DFT results

When the aqueous cleavage of the Sn-O bond of Sn(CH3)(OH)2-OSn(OH)2CH3 (a cluster model of a tin-oxo resist) by acetic acid (3 additional explicit waters, etchant concentration 1 mol/L, via initial coordination of the entering group to the metal) is calculated with ωB97M-V/SMD//B3LYP-D4 (remark: this method missed its lab check; rough, as its top isn't a saddle; the metal has fewer neighbors than in many solids, so may react far more easily than its film; the metal may hold too few waters; ωB97M-V's barriers on metals are below measured ones; forms with a further bridge, which can be much lower, were left out), the gas-phase electronic energy term in the Gibbs free energy barrier ΔG‡ at 25 °C is 13.8 kJ mol⁻¹, the implicit solvation contribution to the free energy barrier at 25 °C is 13.5 kJ mol⁻¹, the ZPE contribution to ΔG‡ at 25 °C is -4.4 kJ mol⁻¹, the thermal enthalpy term ΔH‡_therm of the Gibbs energy of activation at 25 °C is 0.5 kJ mol⁻¹ and the entropy term (-TΔS) of the free energy barrier at 25 °C is -1.5 kJ mol⁻¹.
When the product complex of the gas-phase ligand exchange WO2Cl2 + Zn(C2H5)2 → WO2(C2H5)Cl + Zn(C2H5)Cl (singlet) is calculated with ωB97X-D3(BJ), the entropy change from the isolated reactants at 298 K and 1 bar is -175.3 J/(mol K), the O–Zn distance for the extra bond between the two reactants is 2.03 Å, the order of the additional oxygen-zinc bond between the two reacting species from Mayer analysis is 0.40 and the Σq_Hirshfeld (atoms of reactant 1) is -0.28 e.
We ran CCSD(T)//ωB97X-D3(BJ) on gaseous NbCl2 (name: niobium dichloride) (remark: not checked against measurements) and found that its VIE is 8.41 eV, its adiabatic ionization potential is 8.13 eV and its VEA is 1.32 eV.
When Pca2₁ HfO₂ with 3.12% Ba on cation sites, compensated by vacancies on 1.56% of O sites (coherent with the (001) plane of the polar phase at +1% biaxial strain, in its own most stable orientation, one SQS supercell (Hf₃₁BaO₆₃)) is calculated with r2SCAN (remark: not checked against measurements), the minimum pseudocubic lattice parameter is 5.017 Å, the middle pseudocubic lattice parameter is 5.083 Å and the largest of the three pseudocubic cell lengths is 5.322 Å.
We ran PBE0-D3(BJ) on gaseous ScCl2(OtBu) and found that its d(Sc-Cl), centre to ligand is 2.306 Å, its d(Sc-O), centre to ligand is 1.813 Å, its q(Sc) of the central atom, IAO is 1.35 e and its atoms-in-molecules (AIM) charge of the central Sc atom is 2.04 e.
When gaseous PtCl2 (name: platinum dichloride) is calculated with binary-encounter-Bethe (BEB) theory on Hartree-Fock orbitals with an ωB97M-V threshold (remark: not checked against measurements; Hartree-Fock's electronic state may differ from DFT's), the Maxwell-averaged electron ionisation rate coefficient ⟨σv⟩ at Te = 2 eV is 1.4e-16 m³/s, the Maxwell-averaged electron ionisation rate coefficient ⟨σv⟩ at Te = 3 eV is 1.5e-15 m³/s, the Maxwell-averaged electron ionisation rate coefficient ⟨σv⟩ at Te = 5 eV is 1.2e-14 m³/s and the Maxwell-averaged electron ionisation rate coefficient ⟨σv⟩ at Te = 10 eV is 6.9e-14 m³/s.
When the reaction O-H* + Si(OH)(OtBu)3 → O-Si(OH)(OtBu)2* + tBuOH (Si(OH)(OtBu)3 = tris(tert-butoxy)(hydroxy)silane) on methylated a-SiO₂ (SiOCH model) with 2.8 Si-CH₃ and 1.4 OH per nm² (1.45 nm² supercell) is calculated with HSE06-D3(BJ)//r²SCAN+rVV10 (remark: r2SCAN+rVV10 missed its lab check on barriers; one patch of a glass that a learned potential made; the slab may have a lower form), the Ea from the adsorbed state is 1.25 eV and the TS energy relative to separated reactants is 0.07 eV.
When CHCHCCHCH adsorbed on Si-terminated C49-TiSi2(021) (axes a < c < b) is calculated with rev-vdW-DF2, the shortest C–Si bond length between adsorbate and surface is 1.86 Å, the shortest C–Ti bond length between adsorbate and surface is 2.33 Å, the C–H bond length in the adsorbate is 1.10 Å and the maximum C–C bond distance in the adsorbate is 1.49 Å.
When Ni(acac)2 adsorbed on Ni/Si-terminated NiSi(111) precovered with 1.3 acac per nm² (1.54 nm² cell, acac: acetylacetonate) is calculated with r²SCAN+rVV10//rev-vdW-DF2 (remark: the same calculation in rev-vdW-DF2 missed its lab check on clean surfaces; it binds differently on the clean surface), the E_ads − E_ads(clean surface), positive if weaker is 0.91 eV.
When Ga on Zn's site next to a vacancy of Zn in wurtzite ZnO in P63mc (charge 0, spin 1/2, about C1 symmetry, nucleus: O with 3 Zn at 2.00 to 2.01 Å, with the most spin) is calculated with HSE06, the site-projected net spin of p character (PAW sphere) is 0.681 electrons.
When an ordered alloy formed by replacing 1 out of every 8 Al atoms with Zn in aluminum nitride (AlN) in P6₃mc, hexagonal (hexagonal wurtzite, P3m1-symmetric Al₇ZnN₈ cell with no net charge, stretched along [0001], free of lateral and shear stress) is calculated with PBEsol, the tensile Cauchy stress σ at a strain of 15% is 39.4 GPa, the tensile Cauchy stress σ at a strain of 16.2% is 39.6 GPa and the tensile Cauchy stress σ at a strain of 17.5% is 39.4 GPa.
We ran ωB97M-V/SMD//B3LYP-D4 on the second intermediate (INT2) in Si-N bond cleavage by OH⁻(aq) in silicon nitride represented by the cluster Si(NH₂)(OH)₂-NHSiH₃ (3 further explicit waters, etchant at 1 mol/L, associative path; at this point: adduct) and found that its WBI(Si–N_leaving) is 0.69, its IAO-derived charge of the silicon center is 1.80 e and its q_IAO(leaving N) is -1.18 e.
We ran one-shot HSE06 on r²SCAN+rVV10 orbitals and geometries on a freestanding HfO₂ membrane with (100) faces and 6 cation layers, derived from the centrosymmetric Pbcn polymorph (hkl for a 4.9 × 5.7 × 5.2 Å cell, ε_biax = -3%, bare) (remark: not checked against measurements; the film left that phase as it relaxed, and what it became depends on the search; the k-mesh can miss a band edge) and found that its IP (average of both sides) is 8.39 eV, its mean electron affinity of the two faces is 3.03 eV and its calculated band gap Eg (counting any surface states) is 5.36 eV.
We ran HSE06 on r²SCAN+rVV10 geometries on an La_Hf + V_O complex at the (100)-plane 180° domain wall in Pca2₁ orthorhombic HfO₂ (with the tetragonal pattern reversed and the polar layers in register, charge +1, defect at (0, 0, 0) and (0.25, -0.25, -0.25) of the non-polar parent's cell, 3-fold O site, one defect per 51 Å² of wall) (remark: not checked against measurements; uncorrected for its images' field, which can attract the wall) and found that its energy difference between the two domains (absolute value) is 0.169 eV.
We ran B2GP-PLYP-D3(BJ)//ωB97X-D3(BJ) on gaseous RuH2(PF3)2 (name: dihydridobis(trifluorophosphine)ruthenium) (remark: not checked against measurements) and found that its VIE is 9.15 eV, its ionization energy (adiabatic, cation rearranged) is 8.40 eV, its VEA is 1.08 eV, its electron affinity (adiabatic) is 2.10 eV and its anion vertical detachment energy is 4.49 eV.
We ran PBEsol ΔSCF on r²SCAN+rVV10 geometries on a surface N atom (bonded to 2 Si, and to Al of the adsorbate; 0.4 Å below the adsorbate-free surface's top heavy atom; one of 3 alike) beside reacted AlMe2Cl (split into Al (on N), 2 × CH3 (on Si) and Cl (on Si)) on clean β-Si₃N₄(0001) surface (coverage = 0.67/nm2) (remark: its lab check passed, but had no case like this; the surface is metastable, as it has a lower form; other products may be lower) and found that its N 1s core-level binding energy (CLBE, from the surface's pre-adsorption vacuum level, aligned to one measured peak) is 402.69 eV and its nitrogen 1s core-electron binding energy shift (ΔCEBE) from the same level in the substrate is -0.12 eV.
When gaseous SnCl3(StBu) (name: (tert-butanethiolato)trichlorotin) is calculated with ωB97X-D3(BJ), the Hirshfeld charge on Sn is 0.50 e, the net charge on each Cl atom from Hirshfeld population analysis is -0.17 e and the Hirshfeld charge on the tert-butanethiolato ligand is 0.01 e.
We ran unimolecular rate theory on r²SCAN-D4//PBE0-D3(BJ) on gaseous Si2H6 (10 Pa partial pressure, N₂ buffer gas at 100 Pa) (remark: the same calculation in ωB97M-V missed its lab check on main-group rates) and found that its log10 of an upper bound on the total one-step unimolecular decomposition rate in s⁻¹ at 100 °C is -16.9, its log10 of an upper bound on the total one-step unimolecular decomposition rate in s⁻¹ at 200 °C is -9.9, its log10 of an upper bound on the total one-step unimolecular decomposition rate in s⁻¹ at 300 °C is -5.5, its log10 of an upper bound on the total one-step unimolecular decomposition rate in s⁻¹ at 400 °C is -2.6 and its temperature at which the upper bound on the total single-step unimolecular decomposition rate constant reaches 0.01 s⁻¹ is 425 °C.
When Pd/Si-terminated Fe2P-type Pd2Si(0001) with a flat, clean surface (cut with its top layer 1.75 Å above the next (Pd/Si) layer, termination variant 1, primitive surface cell) is calculated with r2SCAN, the top interlayer relaxation Δd12 (negative = contraction) is -10.0 %.
When calcium fluoride (CaF₂) in Fm-3m, cubic (CaF2-type, under uniaxial tensile stress along [111]) is calculated with r2SCAN (remark: past the first instability in r2SCAN), the length of the most stretched Ca–F bond at 12.5% tensile strain is 2.636 Å, the length of the most stretched Ca–F bond at 15% tensile strain is 2.703 Å, the length of the most stretched Ca–F bond at 17.5% tensile strain is 2.773 Å and the length of the most stretched Ca–F bond at 20% tensile strain is 2.844 Å.
When decomposition of adsorbed Sc(C₂H₄)I₂ to adsorbed ScI₂ and adsorbed C₂H₄ on Al/Sc-terminated Al₃Sc(111) is calculated with rev-vdW-DF2 (remark: this method puts whole depositions too far uphill), the energy of reaction with all species adsorbed separately is 0.09 eV.
When H_As in aluminum arsenide (AlAs) is calculated with DD-RSH-CAM, the upper limit of the stable charge-state range is 2 e.
When rutile TiO₂ with 1 Ti replaced by Y and 1 interstitial lithium in a supercell of 8 formula units (lowest-energy ordering found, stress-free lattice, symmetry P1, ideal rutile axes chosen so that a ≤ b, single domain, mechanically clamped response at 0 K) is calculated with PBEsol (remark: the same calculation in r2SCAN+rVV10 missed its lab check; the cell is polar, so this may be a frozen ferroelectric's response; undoped rutile TiO2 comes out much too soft), the Tr(ε_static)/3 is 53.2, the static dielectric tensor component εaa is 37.7, the b-axis static dielectric constant is 48.7 and the εc(0) is 73.2.
We ran r²SCAN ΔSCF on an In atom (with a share of the trapped electrons; neighbours O at 2.16, 2.19 and 2.30 Å; nearest metal In at 2.90 Å; 3.25 Å from the defect) at an O vacancy holding one H (charge -1; as H on metal; the missing O was bonded to 2 In and 1 Ga; nearest metals Ga at 1.8 Å, In at 2.2 Å, Zn at 2.7 Å, Ga at 3.0 Å and In at 3.2 Å) in InGaZnO₄ in a low-density amorphous state at 4.75 g/cm³ (remark: not checked against measurements; a learned potential made the glass; it may ionize in a larger cell; metals trap two of the electrons, and in HSE06 such forms are almost never as stable as charge +1; without the cell's charged background, about 0.2 eV higher per unit of positive charge) and found that its core-electron binding energy shift ΔCEBE of In 3d from the In mean in the defect-free film is -0.65 eV.